Computed values

When the reaction Ti(N(CH3)2)Cl* → Ti(N(CH3)2)* + Cl* on Al-terminated γ-TiAl(110) is calculated with rev-vdW-DF2, the r(Ti···Cl) of the scissile bond in the transition structure is 3.86 Å, the absolute value of the transition-state imaginary frequency, frozen slab is 33 1/cm, the net QTAIM charge on the adsorbate in the transition state is -0.81 e and the ΔE_ZPE‡ for the forward reaction is -0.02 eV.